crystal  symmetry  system  theory  remark  result
V_N near the SiO2/Si3N4 interface  -  a-Si3N4 side, 6.2 Å from interface 2, site with 3 Si nearest neighbors  HSE06  one site in one model; not converged with the cell's size; this method missed its lab check  disproportionation energy U_eff for 2 D^q → D^(q+1) + D^(q−1), q = -3 1.23 eV
Si(100)-(2×1) with coadsorbed NH2 and H (one pair per dimer, all NH2 along one edge of the dimer row)  -  band of the wag of NH2 bonded to Si (mixed with the Si-N stretch of NH2 bonded to Si; 3 modes per cell) at the reacting site before the step N-H* + SiMe3(NMe2) → N-SiMe3* + HNMe2, 1.2 nm² surface cell  r²SCAN+rVV10  not checked against measurements; this method's intensities are noisy on Si and Ge, and weak ones by twofold or more; less sure, as it couples to atoms that were held  I_IR per cell (E ⊥ surface) 170 km/mol
hydroxylated α-Al2O3(0001), with 15.3 bridging OH per nm²  -  reaction O-H* + SiPh(OMe)3 → O-SiPh(OMe)2* + MeOH (first ligand exchange), 1.37 nm² cell  r²SCAN+rVV10  -  ZPE contribution to the surface reaction barrier E_a, referenced to the adsorbed reactant -0.13 eV; ZPE correction to the transition state energy, referenced to the separated reactants -0.12 eV; zero-point vibrational contribution to ΔE_ads in the pre-reaction state 0.01 eV; difference in zero-point energy between the separated products and the separated reactants (products minus reactants) -0.06 eV
InGaZnO4  P2/m  interstitial N, Ga and Zn ordered in rows, charge +2, C1 symmetry, atom: the defect's N, with 2 O and 1 In as neighbours  r2SCAN  further local modes may be missing  Einstein wavenumber ν̃_E in the stiffest direction with the remaining atoms held fixed 994 cm^-1; Einstein wavenumber along the intermediate principal axis (all other atoms fixed) 791 cm^-1; ν̃_E (softest axis, all other atoms fixed) 210 cm^-1
the gas-phase reaction Zr(N(CH3)2)4 + cyclo[OSiH2OSiH2] → Zr(OSiH2OSiH2N(CH3)2)(N(CH3)2)3  -  second reactant: a molecular model of a siloxane ring of two Si; surface modeled: silica  PBE0-D3(BJ)//ωB97X-D3(BJ)  not checked against measurements; the new group bends back onto the metal, which a surface may not allow  H(products) − H(reactants) at 298 K -193.6 kJ mol⁻¹
polar orthorhombic (Pca21) Hf0.5Zr0.5O2 with Mg on 6.25% of the cation sites and compensating vacancies on 3.12% of the O sites  -  one Hf15Zr15Mg2O62 quasi-random supercell as a single-domain (001) film, equibiaxial strain of -2%, Voigt axes set with 1 on the long axis and 3 on the polarization vector counted from the fluorite structure  LDA  not checked against measurements  stiffness coefficient C44 72 GPa; stiffness coefficient C55 82 GPa; stiffness coefficient C66 113 GPa
hydroxylated monoclinic ZrO2(-111) with 4.5 bridging OH nm⁻²  -  HfCl4 adsorbed, surface cell area 1.33 nm²  transition-state theory on HSE06-D3(BJ)//r²SCAN+rVV10  not checked against measurements; includes a rearrangement of the surface  Arrhenius desorption activation energy of the intact molecule at 250 °C 3.78 eV; log10 of the molecular desorption rate constant in s⁻¹ at 150 °C -27.7; log10 of the molecular desorption rate constant in s⁻¹ at 250 °C -19.1; log10 of the molecular desorption rate constant in s⁻¹ at 350 °C -13.2; log10 of the molecular desorption rate constant in s⁻¹ at 450 °C -9.0
SiH2Cl2/InP(110) adsorption system with a bare substrate  -  molecular adsorption, coverage 0.68 nm⁻²  r²SCAN+rVV10  at best metastable, as a reacted form is lower in r2SCAN+rVV10  d_min(Cl_ads-In_surf) 2.67 Å; d_min(Si_ads-P_surf) 2.30 Å; maximum adsorption-induced Si–Cl bond length change 0.311 Å; maximum adsorption-induced Si–H bond length change -0.003 Å
bond scission of adsorbed POF3 that gives PF3* and O* on iridium (111)  -  -  RPBE//rev-vdW-DF2  the reactant is unbound in this method, so this means little  activation barrier relative to the adsorbed reactant 0.01 eV
gas-phase reaction Sc2Cp4Cl2 → 2 ScCp2Cl  -  -  r²SCAN-D4//PBE0-D3(BJ)  not checked against measurements  ΔH_d at 298 K (dissociation) 153.0 kJ mol⁻¹
diffusion of carbon along the Σ3 (111)[1-10] symmetrical tilt grain boundary in face-centered cubic rhodium  -  -  RPBE  the same calculation in r2SCAN missed its lab check  ΔE_seg (reference: most stable solute site in bulk Rh, negative = segregation favored) 0.00 eV
gas-phase dissociative electron attachment e⁻ + Ru(Me-amd)(CO)2 → Ru(CO)2⁻ + Me-amd  -  Me-amd: N,N'-dimethylacetamidinato  ωB97M-V//ωB97X-D3(BJ)  not checked against measurements  minimum energy thermochemically required for the reaction at 0 K 2.83 eV
tetragonal (P42/nmc) ZrO2 with Sn on 6.25% of the cation sites and uncompensated vacancies on 1.56% of the O sites  -  stress-free, one quasi-random Zr30Sn2O63 cell  HSE06 on r²SCAN+rVV10 geometries  not checked against measurements  highest occupied state relative to that of the ferroelectric Pca2_1 phase (anion alignment) 0.03 eV; CBM position referenced to the CBM of the polar Pca21 phase, using anion alignment 0.45 eV
diamond-cubic germanium  -  Ni in an interstitial position (Ni_i), neutral charge state, defect density 1×10²⁰ cm⁻³  HSE06 (partly with r²SCAN force constants) + T-matrix and Boltzmann transport  the same calculation in r2SCAN missed its lab check; rough, as an atom is too loosely held to be harmonic  phonon thermal conductivity at 300 K including only the defect's force-constant perturbation and not its mass 52.0 W/m-K
gaseous Co(NH2)(chd)⁺  -  quartet, cation of: amido(1,3-cyclohexadiene)cobalt  ωB97X-D3(BJ)  a ground state's spin is unsure  zero-point vibrational energy 4.082 eV
gaseous ScCl  -  name: scandium monochloride  r²SCAN-D4//ωB97X-D3(BJ)  not checked against measurements  vertical detachment energy of the anion 1.03 eV
CH(ads) → C(ads) + H(ads) on Mo(110) covered with 10.7 O atoms nm⁻²  -  supercell area of 1.12 nm²  rev-vdW-DF2  this method missed its lab check on clean surfaces' barriers; the layer rearranges into a lower form than its reference; the layer has a lower arrangement that the search missed; the layer rearranges into a higher form than its reference, and a lower one may exist  reverse activation energy relative to the separately adsorbed products 1.08 eV
Si-N bond scission by aqueous HF in Si(NH2)3-NHSi(NH2)3 (a model cluster for Si3N4)  -  associative pathway, 3 additional explicit waters, etchant concentration 1 mol/L  B3LYP-D4/C-PCM  this method missed its lab check; probably overstates the barrier, as another protonated group would leave first; ωB97M-V's Si-N barriers are far below those from measured etch rates  free energy rise between the two structures that determine the ωB97M-V barrier (25 °C) 49.3 kJ mol⁻¹
loss of one Br atom from adsorbed SiBr3 to the surface, forming SiBr2* and Br*, on Si-terminated TaSi2(10-12)  -  -  RPBE//rev-vdW-DF2  -  activation barrier relative to the adsorbed reactant 0.17 eV
silicon nitride wet-etch step in which water, aided by HF, cleaves the Si-N bond of the model cluster Si(NH2)3-N(SiH3)2 in aqueous solution  -  associative pathway, 3 additional explicit waters, etchant concentration 1 mol/L  LC-ωPBE-D3(BJ)/SMD//B3LYP-D4  this method missed its lab check; probably overstates the barrier, as another protonated group would leave first; ωB97M-V's Si-N barriers are far below those from measured etch rates  Gibbs energy of activation at 25 °C taken as the largest increase from the reactants or any preceding minimum 86.4 kJ mol⁻¹; log10 of the Eyring rate constant per bond (s⁻¹) at 25 °C and 1 M etchant -2.3
gas-phase dissociative ionization e⁻ + SnMe2(CF3) → SnMe(CF3)⁺ + CH3 + 2 e⁻  -  -  B2GP-PLYP-D3(BJ)//ωB97X-D3(BJ)  not checked against measurements  minimum energy thermochemically required for the reaction at 0 K 10.09 eV
aqueous cleavage of the P-O bond of [PH(O)(OH)-OPH(O)2]⁻ by water  -  model with 3 extra explicit waters, reacting directly in pure water without forming an adduct  PBE0-D3(BJ)/SMD//B3LYP-D4  this method missed its lab check  Gibbs energy of activation at 25 °C taken as the largest increase from the reactants or any preceding minimum 102.4 kJ mol⁻¹; log10 of the pseudo-first-order Eyring rate constant per bond in s⁻¹ at 25 °C in pure water -5.1
the aqueous equilibrium [Ti(OH)4(H2O)2] + C6H6O ⇌ [Ti(C6H5O)(OH)3(H2O)] + 2 H2O  -  ligand, in any protonation state: phenolate  PBE0-D3(BJ)/SMD//B3LYP-D4 with 12 explicit outer waters  not checked against measurements, and ωB97M-V/SMD's mean absolute error on binding constants is 1.8 log units  log K at 25 °C 4.4
HfO2(-111) (monoclinic, hydroxylated, 2.3 terminal OH nm⁻² + 2.3 bridging OH nm⁻²)  -  C atom (bonded to 3 H and C) of intact adsorbed EtSH, coverage = 0.76/nm2  r²SCAN ΔSCF on r²SCAN+rVV10 geometries  its lab check passed, but had no case like this  E_B(C 1s) (adsorbate-free surface E_vac = 0, calibrated to one experimental line) 290.18 eV